First-principles data

Calculations on NaBiSSe (space group I4_1md, no. 109) with GGA-PBEsol yield an electron effective mass of 0.11 m₀.

Calculations on Pb2TiNbO6 (space group P4/mmm) (-2.25% biaxial strain in the (001) plane) with GGA-PBE yield a volume of 12.7 Å³ per atom.